DFT (PBEsol) gives ordered Ba0.5Ca0.5Mg0.75Cd0.25 (space group #69) (1 + 1 superlattice) a density of states within about 0.4 eV of the Fermi energy of 0.849 states/eV per atom.